Computed values

Calculations on CaSnTeO6 (P312) (+2% uniaxial strain along [1-100]) with HSE06 yield a length of lattice vector a of 5.341 Å, a c lattice constant of 5.017 Å, a crystallographic density D_x of 5.197 g/cm³, a mean NN distance of 1.994 Å, a shortest Ca–neighbor distance in the first coordination shell of 2.411 Å and a maximum first-shell bond length around calcium of 2.440 Å.
With HSE06, we obtain for BaSrAl4O4Se4 (C222) a theoretical bandgap of 3.75 eV.